{"compound": "Ba2PtGaO2", "space_group": "P4/nmm", "method": "r²SCAN", "elastic shear modulus [GPa]": 40, "elastic modulus [GPa]": 105}
{"compound": "sulvanite-type Cu₃VSe₄", "method": "r²SCAN", "elastic shear modulus [GPa]": 24, "elastic modulus [GPa]": 59}
{"compound": "Ba₃CaAl₈O₁₆", "space_group": "No. 162", "method": "r²SCAN", "elastic shear modulus [GPa]": 53, "elastic modulus [GPa]": 135}
{"compound": "BaAc₇Sb₅Te₂Se", "space_group": "No. 160", "method": "r2SCAN+rVV10", "elastic shear modulus [GPa]": 29, "elastic modulus [GPa]": 74}
{"compound": "Ca4TeS3", "space_group": "P21/m", "method": "r2SCAN+rVV10", "elastic shear modulus [GPa]": 38, "elastic modulus [GPa]": 94}
{"compound": "Mg₃Pd₁₃Si₂", "space_group": "No. 123", "method": "r²SCAN", "elastic shear modulus [GPa]": 50, "elastic modulus [GPa]": 135}
{"compound": "delafossite AgAlO2", "space_group": "R-3m", "method": "r2SCAN+rVV10", "elastic shear modulus [GPa]": 63, "elastic modulus [GPa]": 169}
{"compound": "LiMgBN₂", "space_group": "No. 119", "method": "r2SCAN+rVV10", "elastic shear modulus [GPa]": 24, "elastic modulus [GPa]": 67}
{"compound": "HgZn₂Be₃Te₆", "space_group": "No. 26", "method": "r²SCAN", "elastic shear modulus [GPa]": 29, "elastic modulus [GPa]": 72}
{"compound": "W₃B₂C₂", "space_group": "No. 187", "method": "r²SCAN", "elastic shear modulus [GPa]": 247, "elastic modulus [GPa]": 609}
{"compound": "Li₂MgSiTe₂Se₂", "space_group": "No. 7", "method": "r²SCAN", "elastic shear modulus [GPa]": 13, "elastic modulus [GPa]": 34}
{"compound": "Hf₇Al₃B₂₀", "space_group": "No. 191", "method": "PBEsol", "elastic shear modulus [GPa]": 163, "elastic modulus [GPa]": 395}
{"compound": "xenotime-type LuAsO₄", "method": "r²SCAN", "elastic shear modulus [GPa]": 68, "elastic modulus [GPa]": 177}
{"compound": "Li₅AuO₄", "space_group": "No. 12", "method": "r²SCAN", "elastic shear modulus [GPa]": 44, "elastic modulus [GPa]": 112}
{"compound": "YPd₆Sn", "space_group": "No. 225", "method": "LDA", "elastic shear modulus [GPa]": 67, "elastic modulus [GPa]": 180}
{"compound": "BaLaNiPaO₆", "space_group": "No. 7", "method": "r2SCAN+U", "elastic shear modulus [GPa]": 46, "elastic modulus [GPa]": 124}
{"compound": "Bi6CuZr6S19Cl5", "space_group": "Pmn21", "method": "r2SCAN+rVV10", "elastic shear modulus [GPa]": 17, "elastic modulus [GPa]": 42}
{"compound": "NaSr₂Y₂Os₆Si₆", "space_group": "No. 139", "method": "r²SCAN", "elastic shear modulus [GPa]": 43, "elastic modulus [GPa]": 102}
{"compound": "K₄Na₁₄Ba₉O₁₈", "space_group": "No. 164", "method": "r2SCAN+rVV10", "elastic shear modulus [GPa]": 30, "elastic modulus [GPa]": 75}
{"compound": "Ac₈Mg₇Ir₄", "space_group": "No. 147", "method": "r2SCAN+rVV10", "elastic shear modulus [GPa]": 11, "elastic modulus [GPa]": 31}
{"compound": "Mn2Co5Ir13", "space_group": "R3m", "method": "r²SCAN", "elastic shear modulus [GPa]": 163, "elastic modulus [GPa]": 412}
{"compound": "HfZrO4", "space_group": "Pc", "method": "r²SCAN", "elastic shear modulus [GPa]": 112, "elastic modulus [GPa]": 286}
{"compound": "BaCu₁₁Al₂", "space_group": "No. 72", "method": "r²SCAN", "elastic shear modulus [GPa]": 39, "elastic modulus [GPa]": 103}
{"compound": "RbCr₂Te₄", "space_group": "No. 166", "method": "r2SCAN+D4", "elastic shear modulus [GPa]": 11, "elastic modulus [GPa]": 31}
{"compound": "W₂Sb₄O₁₃", "space_group": "No. 1", "method": "r2SCAN+U", "elastic shear modulus [GPa]": 45, "elastic modulus [GPa]": 110}
{"compound": "Y3IrO", "space_group": "Cmcm", "method": "r²SCAN", "elastic shear modulus [GPa]": 41, "elastic modulus [GPa]": 108}
{"compound": "PaAlC₂", "space_group": "No. 156", "method": "r²SCAN", "elastic shear modulus [GPa]": 67, "elastic modulus [GPa]": 176}
{"compound": "Sr₂MnO₃", "space_group": "No. 62", "method": "r2SCAN+U", "elastic shear modulus [GPa]": 45, "elastic modulus [GPa]": 114}
{"compound": "CuAsTe", "space_group": "No. 62", "method": "r2SCAN+rVV10", "elastic shear modulus [GPa]": 23, "elastic modulus [GPa]": 60}
{"compound": "Ca₇Cu₈NiO₁₆", "space_group": "No. 25", "method": "r2SCAN+U", "elastic shear modulus [GPa]": 47, "elastic modulus [GPa]": 126}
{"compound": "beta-Ta₃Ge", "method": "r²SCAN", "elastic shear modulus [GPa]": 83, "elastic modulus [GPa]": 220}
{"compound": "Li₆GeTe", "space_group": "No. 141", "method": "r2SCAN+rVV10", "elastic shear modulus [GPa]": 27, "elastic modulus [GPa]": 64}